DFT results

Calculations on orthorhombic Ac3InS6 (Cmc21, no. 36) with strained cells' stresses (r²SCAN+rVV10) yield a longitudinal modulus used as AMSET input of 86 GPa.
Calculations on orthorhombic Pd2Tl (Pnma, no. 62) with r2SCAN yield a net magnetization of 0.00 μ_B/atom.
Calculations on tetragonal K3SiF7 (P4/mbm, no. 127) with r²SCAN+rVV10 yield a net magnetization of 0.00 μ_B/atom.
With r²SCAN+rVV10, we obtain for the (301) surface of TaW8 (I4/mmm) a surface energy per unit area of 3.86 J/m².